Calculated properties

Task: estimate the PBEsol + Kubo-Greenwood result for random substitution of aluminum by magnesium in cubic Al3Sc (Pm-3m) (2.9 defects per 100 lattice sites, i.e. 4% of the Al sublattice, static lattice, directionally averaged) (remark: the extrapolation to zero broadening is over 20% unsure).
Answer: residual resistivity 4.0 μΩ cm and residual resistivity per defect concentration 1.4 μΩ cm per % of sites

Task: estimate the ωB97M-V//ωB97X-D3(BJ) result for gaseous GaMe(hmds) (name: (bis(trimethylsilyl)amido)(methyl)gallium) (remark: not checked against measurements).
Answer: adiabatic ionization energy 5.45 eV

Q: What does HSE06 ΔSCF on r²SCAN+rVV10 geometries give for a surface Hf atom (bonded to 6 O, and to I of the adsorbate; 1.4 Å below the adsorbate-free surface's top heavy atom; one of 4 alike) beside reacted TiI4 (split into I3Ti (on Hf and O) and I (on Hf)) on clean monoclinic HfO2(-111) surface (θ = 0.76 nm⁻²) (remark: its lab check passed, but had no case like this; other products may be lower; less sure for a transition metal in a compound)?
A: The core-level Hf 4f7/2 binding-energy shift (relative to the substrate's own line) is 0.18 eV.

Q: What does PBEsol on r²SCAN+rVV10 geometries give for perovskite BaZrO3 with 1 In_Zr and 1 Nb_Zr substitutions in 8 formula units (most favorable arrangement found, cell and ions relaxed, space group P-1, referred to pseudo-cubic axes a ≤ b ≤ c) (remark: not checked against measurements; its symmetry isn't settled)?
A: The mean Born effective charge of Nb along a is 7.38 e, the mean Born effective charge of Nb along b is 7.38 e, the mean Born effective charge of Nb along c is 6.66 e, the mean Born effective charge of In along a is 3.82 e, the mean Born effective charge of In along b is 3.83 e and the mean Born effective charge of In along c is 4.18 e.

Q: What does HSE06 on r²SCAN+rVV10 geometries give for a (101) superlattice of rutile TiO2 and GeO2 (1 and 3 cation planes in turn, stress-free, space group P21/c) (remark: not checked against measurements)?
A: The computed band gap is 3.51 eV.

Task: estimate the ωB97M-V with measured sublimation enthalpies and rev-vdW-DF2's formation energy of the solid result for the reaction 3 Al(C2H5)3(g) + 2 Ni(CO)4(g) → Ni2Al3(s) + 9 C2H4(g) + 8 CO(g) + 9/2 H2(g) (remark: this method missed its lab check).
Answer: reaction enthalpy at 298 K 6.02 eV

Q: What does rev-vdW-DF2 give for the band of the wag of CH2 bonded to C and Zn (mixed with the rock of CH3 bonded to C; one mode per cell) at the reacting site after the step O-SiMe3* + ZnEt2 → O-ZnEt* + SiMe3Et (earlier: SiMe3(NMe2) binds at O-H and loses NMe2 as HNMe2) on α-cristobalite SiO2(101) with 4.9 single silanols per nm² (1.6 nm² cell) (remark: such values missed their lab check in r2SCAN+rVV10; the product may have lower forms)?
A: The harmonic wavenumber is 1178 cm-1.

Task: estimate the RPBE at r²SCAN's lattice result for Si on Y's site next to interstitial H in cubic Y2O3 (Ia-3) (charge +2, C1 symmetry).
Answer: bond length H-O (at the defect) 0.995 Å, distance H···O (to the nearest acceptor that the defect's H faces) 1.749 Å and mean distance from Si to 4 O neighbours (for the defect's Si) 1.698 Å

Task: estimate the r2SCAN result for defect complex of N_O and H near the interface of amorphous HfO2 on amorphous InGaZn4O7 (6.7 Å from interface 1 on the amorphous InGaZn4O7 side) (remark: one site in one model; a metastable level in HSE06; the glass itself may hold the carrier; the passivant doesn't stay bonded at the defect; includes a wider rearrangement of the stack; an unsure charge correction; its depth differs with its charge; the same calculation in HSE06 missed its lab check).
Answer: transition level above valence band of amorphous InGaZn4O7 (+6/+5) 1.24 eV

Q: What does r2SCAN give for interstitial P in Ti2N (P42/mnm) (most stable site, P takes a site of N and pushes that atom out, P next to 6 Ti, host N displaced off the lattice sites)?
A: The shortest P-Ti distance is 2.25 Å and the distance of P from the nearest ideal N site (a vacated one) is 0.03 Å.

Task: estimate the rev-vdW-DF2 result for CHCHCCHC(a) → CHCHCCH(a) + C(a), NiAl(100), Al termination.
Answer: C-C distance in the transition state (breaking bond) 2.17 Å, magnitude of the transition state's imaginary frequency (rigid slab) 80 cm-1, net Bader charge on the adsorbate in the transition state -5.04 e and zero-point correction to the forward barrier -0.07 eV

Task: estimate the transition-state theory with Eckart tunneling on PW6B95-D3(BJ)//ωB97X-D3(BJ) result for the gas-phase protolysis MoH2(EtCp)2 + HI → MoH2(EtCp)I + EtCpH (EtCpH: 1-ethylcyclopentadiene) (remark: the same calculation in ωB97M-V missed its lab check on rates).
Answer: log10 of the rate constant in cm³ molecule⁻¹ s⁻¹ (100 °C, high-pressure limit) -37.9, log10 of the rate constant in cm³ molecule⁻¹ s⁻¹ (200 °C, high-pressure limit) -32.8, log10 of the rate constant in cm³ molecule⁻¹ s⁻¹ (300 °C, high-pressure limit) -29.5 and log10 of the rate constant in cm³ molecule⁻¹ s⁻¹ (400 °C, high-pressure limit) -27.1

Q: What does r²SCAN+rVV10//rev-vdW-DF2 give for the reaction Al(CH3CH(CH2)CH3)* → Al* + CH3CH(CH2)CH3* on Al/Cu-terminated η2-CuAl(001) (axes b < c < a) (remark: this method puts whole depositions too far uphill)?
A: The reaction energy (each species adsorbed separately) is -0.19 eV.

Q: What does G0W0@ωB97X-D3(BJ)//ωB97X-D3(BJ) give for gaseous GaCl3(OH2) (name: aquatrichlorogallium) (remark: not checked against measurements)?
A: The binding energy of occupied level 8 (counted from the highest, with levels of like energy grouped) is 21.5 eV, the binding energy of occupied level 9 (counted from the highest, with levels of like energy grouped) is 24.5 eV, the binding energy of occupied level 10 (counted from the highest, with levels of like energy grouped) is 25.2 eV, the binding energy of occupied level 11 (counted from the highest, with levels of like energy grouped) is 27.7 eV, the binding energy of occupied level 12 (counted from the highest, with levels of like energy grouped) is 27.8 eV and the binding energy of occupied level 13 (counted from the highest, with levels of like energy grouped) is 35.2 eV.

Q: What does harmonic transition-state theory on r²SCAN+rVV10//rev-vdW-DF2 give for the reaction Ru(hfac)2(CO)2* → Ru(hfac)(CO)2* + hfac* on Ru(0001) precovered with 5.0 H per nm² (1.59 nm² cell, hfac: hexafluoroacetylacetonate) (remark: the same calculation in rev-vdW-DF2 missed its lab check on clean surfaces' barriers; the search may have missed a lower arrangement of the layer; DFT didn't follow the whole path; may be too fast, as any rise to the separated fragments isn't counted)?
A: The log10 of the forward rate constant in s⁻¹ (200 °C) is 4.8, the log10 of the forward rate constant in s⁻¹ (300 °C) is 6.4 and the log10 of the forward rate constant in s⁻¹ (400 °C) is 7.6.

Q: What does r2SCAN give for lanthanum diffusion via vacancies in hexagonal Hf (P6_3/mmc) (on the Hf sublattice, in a pair with one Hf vacancy) (remark: not checked against measurements)?
A: The migration barrier (in all three dimensions) is 1.29 eV, the top of the highest hop in which the guest moves (above the lowest guest-vacancy pair) is 0.12 eV and the solute-vacancy binding energy (positive if they attract) is 0.62 eV.

Task: estimate the ωB97M-V//ωB97X-D3(BJ) result for the vapor-phase oxidative addition (OA) step Mo(CH2CHCHCH2)2 + CH4 → MoH(CH2CHCHCH2)2(CH3) (remark: this method missed its lab check on transition metals' reaction enthalpies).
Answer: reaction enthalpy at 298 K -15.6 kJ/mol, Gibbs energy of reaction at 100 °C and 1 bar 47.6 kJ/mol, Gibbs energy of reaction at 200 °C and 1 bar 64.1 kJ/mol, Gibbs energy of reaction at 300 °C and 1 bar 80.4 kJ/mol and Gibbs energy of reaction at 400 °C and 1 bar 96.5 kJ/mol

Task: estimate the HSE06 (partly with r²SCAN force constants) + T-matrix and Boltzmann transport result for Si_O in monoclinic Ga2O3 (O site with CN = 3 (two neighbors are tetrahedral Ga), charge 0, Si off-center after relaxation, defect density 1E20/cm3) (remark: the same calculation in r2SCAN missed its lab check).
Answer: mean phonon-defect scattering rate from the mass change alone (1.5 THz) 0.011 ns⁻¹, mean phonon-defect scattering rate from the mass change alone (2 THz) 0.042 ns⁻¹, mean phonon-defect scattering rate from the mass change alone (3 THz) 0.18 ns⁻¹, mean phonon-defect scattering rate from the mass change alone (4 THz) 0.67 ns⁻¹ and mean phonon-defect scattering rate from the mass change alone (6 THz) 17 ns⁻¹

Task: estimate the HISS result for v_O in rock-salt MgO (net magnetization 1 μB (q = +1), 0 μB (q = 0)) (remark: such values missed their lab check).
Answer: emission width at 0 K (electron capture at charge +1) 0.71 eV and emission width at 0 K (hole capture at charge 0) 0.72 eV

Task: estimate the rev-vdW-DF2 result for subsurface P interstitial in Mo(110) (1.8 × 10¹⁴ P atoms/cm², most stable position in the 2.15–4.3 Å depth range) (remark: this method missed its lab check on pure metals; in this small cell a structure with slid planes lies lower).
Answer: absorption energy (P taken from gaseous PH3 minus 3/2 H2, negative if exothermic) 3.91 eV and energy relative to P on the surface 6.37 eV

Q: What does HSE06-D3(BJ) on r²SCAN+rVV10 geometries give for one HF molecule on free-standing monolayer h-BN with a four-atom hole (one N and its three neighbours) whose 6 rim atoms each carry one H (remark: r2SCAN+rVV10 missed its lab check on the few such cases measured)?
A: The adsorption energy (in its physisorption well, negative if bound) is -0.300 eV.

Task: estimate the HSE06 on r²SCAN+rVV10 geometries result for monolayer HfS2 supported by a polar CuBiP2S6 monolayer (commensurate √3×√3/1×1 stack, 30° relative rotation, matching strain applied to the polar layer, its dipole moment directed towards HfS2, which faces its copper side) (remark: not checked against measurements).
Answer: valence band offset (HfS2's edge minus the polar layer's) -0.612 eV, valence band edge of HfS2 relative to the vacuum below the polar layer -7.384 eV, conduction band offset (HfS2's edge minus the polar layer's) -1.465 eV and conduction band edge of HfS2 relative to the vacuum below the polar layer -5.291 eV

Task: estimate the harmonic transition-state theory on optB88-vdW//rev-vdW-DF2 result for the decomposition of WOF4* to WF4* + O* over silicon-terminated tetragonal WSi2(112) with preadsorbed iodine (5.6 atoms/nm²) (simulation cell of 1.24 nm² in the surface plane) (remark: the same calculation in rev-vdW-DF2 missed its lab check on clean surfaces' barriers; the layer has a lower arrangement that the search missed; the surface itself rearranges; the layer rearranges into a higher form than its reference, and a lower one may exist; may include a further rebuilding of the surface; DFT didn't follow the whole path; may be too fast, as any rise to the separated fragments isn't counted).
Answer: log10 of the reaction probability per collision from the gas (300 °C, if the layer doesn't block it) -21.8

Task: estimate the rev-vdW-DF2//r²SCAN+rVV10 result for W(CO)6 adsorbed on bare InP(110) (coverage 0.68 per nm², intact) (remark: the same calculation in r2SCAN+rVV10 missed its lab check).
Answer: adsorption energy (negative if bound) -0.48 eV